Calculated properties

Q: What does r2SCANh give for tetragonal Ag₂MgSiTe₄ (space group I4̄2m)?
A: The theoretical least direct gap is 1.52 eV, the theoretical band gap with spin-orbit coupling is 1.32 eV, the density is 5.18 g/cm³ and the energy above competing phases is 16 meV/atom.

Q: What does r²SCAN give for hexagonal CaSiZn (space group P6₃/mmc)?
A: The density is 3.51 g/cm³, the energy above competing phases is -55 meV/atom, the cohesive energy is 3.27 eV/atom and the states at Fermi level is 0.14 per eV per atom.